Compound, Space group, Case, Functional, Remark, Result
interstitial O at the (101) twin boundary in C54 TiSi2, -, "1.24 solute atoms per nm², with a the shortest axis and c the longest", PBEsol, not checked against measurements, "E_seg (best site, relative to the matching site in bulk TiSi₂, negative if bound) -0.37 eV"
δ-phase ZnCl₂(100), -, "reaction Zn* + Cl* + HCOOH(g) → Zn(HCOO)* + HCl(g) at a top Zn atom (originally bonded to 4 Cl), 1.82 nm² supercell", r²SCAN+rVV10, not checked against measurements, energy change on ligand uptake 0.15 eV
amorphous SiO2 with 4.1 OH per nm², -, "etch step (*O)SiCl3 + HF(g) → *OH + SiCl3F(g) (HF breaking the last Si-O back bond; once the site has reacted with 2 HCl), at the Si that starts bonded to O at 1.61, Cl at 2.01, Cl at 2.03 and Cl at 2.04 Å, whose 1.61 Å bond breaks, 1.45 nm² cell", transition-state theory on rev-vdW-DF2//r²SCAN+rVV10, "r2SCAN+rVV10 missed its lab check on barriers; one patch of a glass that a learned potential made; one site of one small amorphous model; the surface is metastable, as it has a lower form", log10 of the reaction rate per free site in s⁻¹ from the gas phase at 1 Torr and 25 °C -9.5; log10 of the reaction rate per free site in s⁻¹ from the gas phase at 1 Torr and 250 °C -4.5; log10 of the reaction rate per free site in s⁻¹ from the gas phase at 1 Torr and 600 °C -1.7; decadic logarithm of the barrier-crossing rate constant in s⁻¹ from the adsorbed state at 25 °C -8.7; decadic logarithm of the barrier-crossing rate constant in s⁻¹ from the adsorbed state at 250 °C 0.3; decadic logarithm of the barrier-crossing rate constant in s⁻¹ from the adsorbed state at 600 °C 5.1
amorphous InGaZnO₄, -, "Ga atom (bonded to 4 O; 3.92 Å from the defect) at interstitial H (charge -1; as a hydroxyl; nearest metals Zn at 2.3 Å, Ga at 2.5 Å, Zn at 2.8 Å, Ga at 2.9 Å and Ga at 3.2 Å)", r2SCAN, "not checked against measurements; a learned potential made the glass; it may ionize in a larger cell; metals trap two of the electrons, and in HSE06 such forms are almost never as stable as charge +1; includes a lasting rearrangement of the glass; without the cell's charged background, about 0.2 eV higher per unit of positive charge; with the core hole its sign may differ", Ga 1s BE shift (initial state only) vs. mean Ga BE of the defect-free film 0.04 eV; initial-state Ga 1s core-level binding energy shift relative to the same atom in the defect-free structure -0.04 eV
polar orthorhombic (Pca21) ZrO2 with Ca on 3.12% of the cation sites and compensating vacancies on 1.56% of the O sites, -, "(111) film at -1% biaxial strain, one quasi-random Zr31CaO63 cell, single domain, axis 1 the long one and 3 along the polarization as counted from fluorite", LDA, not checked against measurements, elastic constant C44 83 GPa; elastic constant C55 87 GPa; elastic constant C66 121 GPa
CH₃NH₂/Mo(321), -, -, rev-vdW-DF2, -, nearest-neighbour N_ads–Mo_surf distance 2.28 Å; d_C–H of the adsorbed species 1.10 Å; d_C–N of the adsorbed species 1.49 Å; d_N–H of the adsorbed species 1.03 Å
adsorbed AlBrCl₃ on the Al-terminated γ-TiAl(110) surface, -, -, optB88-vdW//rev-vdW-DF2, the same calculation in rev-vdW-DF2 missed its lab check, formation energy w.r.t. Al(s) + HBr(g) + HCl(g) + H₂(g) -6.44 eV
otherwise hydrogen-terminated Si(001) 2x1 surface with rebonded SB-type steps, -, "reaction Ga(CH3)3(g) → Ga(CH3)2* + CH3* (dissociative adsorption) at two neighbouring rebonded atoms at a step's foot (bare Si and bare Si), 4.73 nm² supercell", RPBE//r²SCAN+rVV10, not checked against measurements, reaction energy relative to the separated reactants -2.28 eV
hydroxylated (1̄11) face of monoclinic-phase ZrO₂ bearing 4.5 bridging OH groups per square nanometer, -, "Zr atom (in C6H17N2OZr; bonded to 2 N and O, and to 2 O of the surface) of the adsorbed product of the step O-Zr(NEtMe)3* + H2O → O-Zr(NEtMe)2(OH)* + HNEtMe (earlier: Zr(NEtMe)4 binds at O-H and loses NEtMe as HNEtMe), surface coverage 0.75 nm⁻²", r²SCAN ΔSCF on r²SCAN+rVV10 geometries, not checked against measurements; the product may have lower forms; less sure for a transition metal in a compound, core-level Zr 3d5/2 binding-energy shift (relative to Zr bonded to 4 N in gaseous Zr(NEtMe)4) 0.44 eV; initial-state part of the Zr 3d5/2 shift (relative to Zr bonded to 4 N in gaseous Zr(NEtMe)4) 1.11 eV; final-state (screening) part of the Zr 3d5/2 shift (relative to Zr bonded to 4 N in gaseous Zr(NEtMe)4) -0.67 eV
amorphous GaZnO_x (Ga/Zn = 1/5), -, "O atom (bonded to 4 Zn at 1.95 to 2.06 Å), defect-free, melt-quenched sample 2", HSE06 on r²SCAN geometries, such values missed their lab check; a learned potential made the glass, ¹⁷O quadrupole coupling C_Q (eQV_zz/h) 1.58 MHz
the gas-phase ion-pair formation e⁻ + AlCl3(AsH3) → AlCl3⁻ + AsH3⁺ + e⁻, -, -, PBE0-D3(BJ)//ωB97X-D3(BJ), not checked against measurements, 0 K thermochemical threshold energy 8.96 eV
zinc-blende Si₀.₅Ge₀.₅, -, "F interstitial (Fᵢ), an ordered alloy, charge 0, spin 1/2, about Cs symmetry, nucleus: Ge with 4 Si at 2.38 to 2.41 Å, 3.26 Å from the atom with the most spin", HSE06, this charge is never the stable one, atomic spin population (Voronoi partitioning) 0.017 electrons; l = 0 projected spin population in the atom's PAW sphere 0.004 electrons; p-orbital spin population in the atom's PAW sphere -0.004 electrons; integrated d spin density inside the atomic PAW sphere 0.004 electrons
gas-phase ion-pair formation e⁻ + Pt(MeCp)Me → PtMe⁻ + MeCp⁺ + e⁻, -, -, r²SCAN-D4//ωB97X-D3(BJ), not checked against measurements; a ground state's spin is unsure, 0 K thermochemical threshold energy 8.81 eV
hydroxylated alpha-phase Al₂O₃ (0001) with 15.3 × 10¹⁴ bridging OH groups per cm², -, "C atom (in a molecule with no bond to the surface; bonded to 3 F and C; one of 2 alike) of intact adsorbed hexafluoroacetylacetone (enol), surface coverage 0.73 nm⁻²", r²SCAN ΔSCF on r²SCAN+rVV10 geometries, "not checked against measurements; at best metastable, as a reacted form is lower; less sure, as electrons probably drifted into a level that the hole pulls down", "shift in C 1s binding energy from that of C bonded to 3 F and C in hexafluoroacetylacetone vapor (1.32, 1.34, 1.35 and 1.54 Å from its non-hydrogen neighbors) -1.03 eV; final-state (screening) part of the C 1s shift (relative to C bonded to 3 F and C in gaseous Hhfac, 1.32, 1.34, 1.35 and 1.54 Å from its heavy neighbours) -0.90 eV"
"lanthanum-doped AlN, hexagonal BN-like polymorph with planarity enforced, 4.17% cation-site doping", -, "unstressed, disorder represented by a single Al₄₆La₂N₄₈ quasirandom cell", r²SCAN+rVV10, not checked against measurements, a 3.326 Å; unit-cell edge c 4.245 Å
gaseous BH3(AsH3)⁺, -, "doublet, cation of: (arsine)trihydridoboron", ωB97X-D3(BJ), -, B Hirshfeld charge 0.08 e; minimum q_Hirshfeld among terminal H ligands of the central B atom -0.01 e; max q_Hirshfeld(terminal H on central B) 0.12 e; Hirshfeld charge on the arsine ligand 0.69 e; Hirshfeld spin population on the B atom 0.52; min. Hirshfeld spin pop. per terminal H on central B 0.02
amorphous In-Ga-Zn oxide (In:Ga:Zn = 3:2:1), -, "H atom (neighbours Zn at 1.74 Å (which has 3 O), Ga at 1.76 Å (4 O); nearest O at 2.54 and 2.63 Å) at an O vacancy holding one H (charge 0; as H on metal; the missing O was bonded to 1 In, 1 Ga and 1 Zn; nearest metals Ga at 1.9 Å, In at 2.0 Å, Zn at 2.3 Å, In at 2.8 Å and Ga at 3.0 Å)", r2SCAN, a learned potential made the glass; it may ionize in a larger cell; this form is never the stable one in HSE06, site-projected s spin magnetisation (PAW sphere) 0.012 electrons
clean (111) surface of platinum, -, "MoCl5 adsorbed on a full inhibitor layer of aniline (bound by aniline → aniline*; 1.8 per nm²), less one molecule per cell,, surface cell area 1.67 nm²", transition-state theory on r²SCAN+rVV10, not checked against measurements; with estimated vibrations, Arrhenius E_a for molecular desorption at 400 °C 3.72 eV; log10(ν_des / s⁻¹) for desorption of the intact molecule at 400 °C 18.2; log10 k_des (k_des in s⁻¹) for desorption of the intact molecule at 250 °C -17.7; log10 k_des (k_des in s⁻¹) for desorption of the intact molecule at 400 °C -9.7; log10 k_des (k_des in s⁻¹) for desorption of the intact molecule at 550 °C -4.6
Al, Fm3̄m, (110) equi-biaxial tensile straining with free Poisson relaxation perpendicular to the plane, r2SCAN, past the first instability in r2SCAN, dilatation (V − V_0)/V_0 at ε_biaxial = 14% 21.5 %; dilatation (V − V_0)/V_0 at ε_biaxial = 16% 25.0 %; dilatation (V − V_0)/V_0 at ε_biaxial = 18% 28.7 %; dilatation (V − V_0)/V_0 at ε_biaxial = 20% 32.4 %; dilatation (V − V_0)/V_0 at ε_biaxial = 22% 36.0 %
interface model of orthorhombic HfO₂(100) on a-SiO₂, -, Si atom (bonded to 4 O at 1.60 to 1.63 Å; 0.6 Å into the amorphous SiO2 from the interface) in a stack, PBEsol ΔSCF on HSE06 geometries, atoms' shifts narrowly missed their lab check; one small model of the interface; the frozen core made Si's shifts 12% too large in test molecules, "Si 2p core-level shift with respect to the mean binding energy in the a-SiO₂ interior -0.76 eV; Si 2p binding-energy shift in the initial-state approximation, referenced to the mean line inside the amorphous SiO₂ layer -0.25 eV; core-hole screening contribution to the Si 2p shift with respect to the average line in the interior of the amorphous SiO₂ -0.51 eV"
3C-SiC, F-43m, interstitial Cr, HSE06, a lower state may be missing; this method missed its lab check on levels, free-to-bound emission linewidth at 300 K (electron capture in charge state +2) 0.45 eV
oxidative addition reaction Ru(CO)₃ + NH₃ → RuH(NH₂)(CO)₃ in the gas phase, -, -, ωB97X-D3(BJ), -, atomic charge of Ru in the first reactant from Hirshfeld population analysis 0.20 e; reacting N-H bond distance in reactant 2 1.01 Å; Mayer bond order of the reacting N-H bond in the second reactant 1.00; Hirshfeld charge on N in the second reactant -0.33 e
surface reaction SiBr₂CH₃_ads → SiBrCH₃_ads + Br_ads on single-crystal W(110), -, -, r²SCAN+rVV10//rev-vdW-DF2, not checked against measurements, ΔE_rxn (species adsorbed separately) 2.03 eV
dissociation of adsorbed cyclo[CH(SiI₂)CHCHCHCH] into adsorbed Cp and SiI₂ on the Si-terminated TiSi(210) surface (lattice parameters b < c < a), -, -, optB88-vdW//rev-vdW-DF2, not checked against measurements; a bond is so stretched that an adsorbate may be little more than its pieces, ΔE_rxn (species adsorbed separately) -0.39 eV
tetragonal HfO₂, -, C atom occupying a Hf lattice site (C(Hf)), DD-RSH-CAM, this charge state isn't settled, C–O nearest-neighbour bond length for charge -2 1.32 Å; off-center displacement of C (charge state -2) 0.73 Å; C–O nearest-neighbour bond length for charge -3 1.44 Å; off-center displacement of C (charge state -3) 0.75 Å
surface reaction CH₃N(CH₃)CH₂CHN(CH₃)CH₃_ads → CH₃N(CH₃)CH₂CN(CH₃)CH₃_ads + H_ads on single-crystal Co(0001), -, -, r²SCAN+rVV10//rev-vdW-DF2, not checked against measurements, ΔE_rxn (species adsorbed separately) 0.03 eV
"AlCl3 adsorbed on bare CoSi2(111), ending in a Si-Co-Si trilayer", -, "coverage 0.91 per nm², intact", vdW-DF2, -, "shortest interfacial Al-Co bond, adsorbate Al to substrate Co 2.52 Å"
clean (110) surface of NiAl, -, "O atom (in C5O5W; bonded to C; one of 4 alike) of reacted W(CO)6 (split into C5O5W (on Al and Ni) and CO (on Ni)), surface coverage 1.08 nm⁻²", r²SCAN on r²SCAN+rVV10 geometries, other products may be lower, Bader effective charge of oxygen in the ground state -1.14 e; q_Bader(O) with the core hole (hole charge included) -0.73 e; gain in QTAIM electron population of the adsorbate due to the core hole (exaggerates the charge transfer) 0.82; initial-state ΔBE(O 1s) range across like atoms (max − min) 0.17 eV
polar orthorhombic (Pca21) ZrO2 with La on 6.25% of the cation sites and compensating vacancies on 1.56% of the O sites, -, "(111) film at -1% biaxial strain, one quasi-random Zr30La2O63 cell", r²SCAN+rVV10, -, calculated density 6.100 g/cm^3; effective IR-active phonon frequency 298 cm^-1
"2L MoS₂ (3R, AbA/BcB)", -, "out-of-plane pressure of 4 GPa, stacking labeled bottom to top, anions in uppercase", optB86b-vdW, not checked against measurements, VBM relative to the vacuum level above -5.442 eV; CBM energy referenced to the top-surface vacuum level -4.501 eV
amorphous In-Ga-Zn-O (In:Ga:Zn = 1:3:2), -, "O atom (bonded to 3 In and 1 Zn; 3.88 Å from the defect) at an O vacancy holding one H (charge -1; as H on metal; the missing O was bonded to 1 In, 1 Ga and 2 Zn; nearest metals Zn at 1.4 Å, Ga at 1.6 Å, Zn at 2.3 Å, In at 2.4 Å and Ga at 3.4 Å)", LAK on r²SCAN geometries, "such values missed their lab check; a learned potential made the glass; it may ionize in a larger cell; metals trap two of the electrons, and in HSE06 such forms are almost never as stable as charge +1", ¹⁷O quadrupole coupling C_Q (eQV_zz/h) 1.46 MHz
SiH₃OC(CF₃)(CHC(CF₃)(O))/Cu(111), -, -, detailed balance with unit sticking on optB88-vdW//rev-vdW-DF2, the same calculation in rev-vdW-DF2 missed its lab check on binding energies, base-10 logarithm of the desorption rate constant in s⁻¹ at 200 °C 8.7; base-10 logarithm of the desorption rate constant in s⁻¹ at 300 °C 10.5; base-10 logarithm of the desorption rate constant in s⁻¹ at 400 °C 11.6